Computed values

Within DFT-r2SCAN, potassium rubidium rhenium bromide (KRbReBr$_{6}$) [F-43m, no. 216] (remark: not the ground state) is found to have a polycrystalline longitudinal sound velocity of 2.358 km/s, a v$_{t}$ (polycrystal) of 1.313 km/s and a Θ$_{D}$ (elastic) of 136.7 K.